Computed values

formula  symmetry  case  method  electronic DOS in a window of about ±0.2 eV centered on the Fermi energy [states/eV per atom]
rhombohedral Zr3NbC2N2  R-3m, rhombohedral  (11-20) surface, 6.4 Å film  r2SCAN meta-GGA  0.450
orthorhombic Y2CuGe6  Amm2, orthorhombic  -  r2SCAN meta-GGA  0.205
cubic MgAg2Zn  Fm-3m, cubic  (110) surface, 9.0 Å film  r2SCAN meta-GGA  0.322
tetragonal V3Mo4  I4/mmm, tetragonal  -  BEEF-vdW  0.608